First-principles data

Compound	Space group	Case	Method	Result
Mo5Ti4	I4/mmm, no. 139	-	GGA-PBEsol	mean atomic volume 15.5 Å3/atom
Sn2Ga3PtY3	P-62m, no. 189	(10-10) surface, 12.5 Å thick film	r²SCAN	surface energy γ 0.72 J/m²
TaTi6SiC4	P-6m2, no. 187	tantalum-site niobium, 1 out of 4	r²SCAN	substitutional energy -0.02 eV
BiSrAsS6	P312, no. 149	-	WC	calculated band gap 0.00 eV